Simulation summary

Formula; Symmetry; Case; Method; Remark; Result
amorphous indium gallium zinc oxide with an atomic ratio of In:Ga:Zn = 5:1:6; -; "Ga atom (bonded to 4 O; 3.66 Å from the defect) at an O vacancy (charge 0; the missing O was bonded to 2 In and 2 Zn; nearest metals In at 1.8 Å, In at 1.9 Å, Zn at 2.0 Å, Zn at 2.6 Å and Ga at 3.7 Å)"; r2SCAN; "such values missed their lab check; a learned potential made the glass"; "⁷¹Ga quadrupole coupling C_Q (eQV_zz/h) -10.8 MHz; asymmetry η_Q of the quadrupole coupling tensor 0.71"
gaseous MnCp(CO)(PF3)⁻; -; doublet, anion of: carbonyl(cyclopentadienyl)(trifluorophosphine)manganese; ωB97X-D3(BJ); -; "carbonyl ligand Hirshfeld spin population -0.14; Hirshfeld spin population of the PF3 ligand -0.09"
SiClN(C(CH3)(NCH3))(CH3)* → SiN(C(CH3)(NCH3))(CH3)* + Cl* step on ScSi(010) (Sc/Si termination, axes c < a < b); -; -; harmonic transition-state theory on r2SCAN+rVV10//rev-vdW-DF2; "the same calculation in rev-vdW-DF2 missed its lab check on barriers; no saddle was found on the path"; "log₁₀ of the forward rate constant k_f (s⁻¹) at 200 °C 13.0; log₁₀ of the forward rate constant k_f (s⁻¹) at 300 °C 13.0; log₁₀ of the forward rate constant k_f (s⁻¹) at 400 °C 13.1; common logarithm of the rate constant of the back reaction in s⁻¹ per site, at 300 °C and unit coverages 1.8"
a-SiOCN containing 11 at.% H (Si40O40N18C10H14 cell); -; reaction Si-C + CH3OH → Si-OCH3 + H-C of one molecule with one Si-C bond, minimum from a search over such bonds; r2SCAN+rVV10; "barely checked against measurements; the glass is a bond-switching model; probably about 0.2 eV too low, to judge by coupled cluster on molecules"; energy of the activated complex relative to the free gas and the bare glass 0.37 eV
clean Si(111)-(2×2) adatom–rest-atom surface; -; "C atom (in CH3; bonded to 3 H, and to Si of the surface; one of 2 alike) of reacted InMe3 (split into CH3In (on Si) and 2 × CH3 (on Si)), at a coverage of 0.65/nm²"; r2SCAN ΔSCF on r2SCAN+rVV10 geometries; "its lab check passed, but had no case like this; the real surface's full reconstruction is left out; other products may be lower"; binding energy E_b of the carbon 1s level with respect to the vacuum level of the surface without adsorbates (calibrated to one measured line) 288.67 eV
a shorted capacitor of wurtzite Al0.67Sc0.33N (0001) between Rh-ended RhAl(001) electrodes; -; 8 cation planes thick, ordered alloy with zigzag chains of the rarer cation, CsCl-type RhAl strained to fit the film, abrupt single-domain model, polarized from bottom to top, with one N moved from the film's outermost layer into the electrode at the bottom interface, one per 83 Å², neutral cell; RPBE on r2SCAN+rVV10 geometries; "not checked against measurements; the electrode is strained by up to 5.3%"; energy with that N displaced into the electrode, relative to leaving it in place 3.53 eV
α-quartz silicon dioxide; P3221; C_O–Cu_i pair, net magnetization 1 μB (q = 0), 0 μB (q = -1), metastable geometry for q = 0; r2SCAN; "one vibration describes it poorly; such barriers missed their lab check, and real ones can be far lower"; "classical electron capture barrier at charge 0 from the configuration coordinate diagram 1.99 eV; nonradiative electron capture barrier in the Marcus approximation, charge state 0 before capture 0.76 eV; non-radiative hole-capture barrier by Marcus theory, starting from charge state -1 1.27 eV"
near-interface V_C at the polar faces of 4H-SiC under nitrided SiO2; -; 4H-SiC (0001) Si-face/SiO2 after nitridation, interface 1, 3.8 Å into the 4H-SiC; TASK; "one site in one model; shallow levels aren't counted"; "most stable defect charge state at the valence-band edge of 4H-SiC 2 e; stable charge state at the CBM of 4H-SiC -2 e"
surface reaction CH2CCH_ads → CH2_ads + CHC_ads at the Hf/N-terminated (100) surface of HfN; -; -; rev-vdW-DF2; -; "C–C separation in the transition state of the bond undergoing scission 2.18 Å; abs(ν_imag) at the TS, rigid slab 259 1/cm; q_Bader(ads) at the TS -1.67 e; ZPVE correction to the forward barrier height -0.09 eV"
amorphous HfO2 on amorphous SiO2; -; "O atom (bonded to 1 H at 1.01 Å, 1 Si at 1.65 Å and 1 Hf at 2.24 Å; bonded to the added H; 0.2 Å into the amorphous HfO2 from the interface) at interstitial H (charge +1; 0.1 Å into the amorphous SiO2 from the interface) in a stack"; r2SCAN ΔSCF on HSE06 geometries; "atoms' shifts narrowly missed their lab check; one small model of the interface"; O 1s XPS peak shift toward higher binding energy from the average position inside the amorphous HfO2 before the defect is introduced 2.69 eV
vitreous Hf2Si2O5N2; -; reaction Si-O + HBr → Si-Br + H-O of one molecule with one Si-O bond, scission of a representative 1.67 Å bond, with 2 O and 2 N around the attacked silicon and 2 Si subtending 129° at the leaving oxygen; PBE0-D3(BJ) on r2SCAN+rVV10 geometries; "the same calculation in r2SCAN+rVV10 missed its lab check on reaction energies; a learned potential made the glass; other bonds change too; the search is unsure in glasses with a metal"; energy of reaction from the separated gas molecule and glass, negative when energetically favored 1.07 eV
MeCpH adsorbed on Al-terminated D023-ZrAl3(110); -; MeCpH: 1-methylcyclopentadiene; detailed balance with unit sticking on optB88-vdW//rev-vdW-DF2; the same calculation in rev-vdW-DF2 missed its lab check on binding energies; "log10(k_d/s⁻¹) for desorption at 200 °C 5.6; log10(k_d/s⁻¹) for desorption at 300 °C 7.8; log10(k_d/s⁻¹) for desorption at 400 °C 9.2"
first intermediate in the aqueous cleavage of the Si-H bond of Si(CH3)3-H (a cluster model of hydrogen-rich SiC or SiCO) by OH⁻; -; "3 further explicit waters, etchant at 1 mol/L, associative path; at this point: adduct"; B3LYP-D4/C-PCM; -; "distance between the central Si and the leaving H 1.631 Å; internuclear separation R(Si–O) of the new bond 1.962 Å; angle subtended at the central atom by the added group and the leaving group 176 degrees"
baddeleyite (zirconium oxide); -; Si_Zr–Ti_Zr pair, lowest formation energy configuration for each q; HSE06; "the supercell may bias an open shell's anisotropy; not checked against measurements"; "E_f(strained) − E_f(unstrained) for q = -1 at E_F = E_VBM, hydrostatic ΔV/V_0 = -1.5% -5 meV; E_f(strained) − E_f(unstrained) for q = -1 at E_F = E_VBM, hydrostatic ΔV/V_0 = +1.5% 20 meV; formation energy at -2% (001) biaxial strain relative to the unstrained crystal, charge state -1, Fermi level at the valence band maximum -348 meV; formation energy at +2% (001) biaxial strain relative to the unstrained crystal, charge state -1, Fermi level at the valence band maximum 174 meV; formation energy change ΔE_form at the VBM for defect charge -1 (uniaxial stress ∥ [100], -1% strain) -7 meV; formation energy change ΔE_form at the VBM for defect charge -1 (uniaxial stress ∥ [100], +1% strain) 10 meV"
the reaction Rh(acac)(cod)* + O* → Rh(cyclo[CH2CH2CHCHCH2CHCHCH])(acac)* + OH* on Rh(100); -; acac: acetylacetonate, cod: 1,5-cyclooctadiene; RPBE//rev-vdW-DF2; this method puts whole depositions too far uphill; reaction energy with each species adsorbed separately -0.03 eV
B segregant at the Ti-terminated Cu(111)/TiN(111) coincidence interface; -; most favourable interstitial site, a single solute atom per 0.66 nm², 4:3 in-plane cell ratio, misoriented by 30°, TiN strained -2.4%/-2.4%; r2SCAN; "not checked against measurements; an idealized interface, with no sites tried inside the TiN"; segregation energy from interstitial solution in bulk copper (negative when the solute is bound) -1.38 eV